{"formula": "Ca₄AgSn₃", "sg": "P4/mmm, no. 123", "case": "119Sn Mössbauer spectrum", "xc": "r²SCAN", "mean IS (vs. CaSnO₃ or SnO₂) [mm/s]": 2.20}